First-principles data

the reaction cyclo[C(CC)CHCHC(CH)CHCH]* → cyclo[C(C)CHCHC(CC)CHCH]* + H* on Ru(0001) by rev-vdW-DF2 (remark: not checked against measurements) → ΔE of reaction with adsorbates at infinite separation -0.20 eV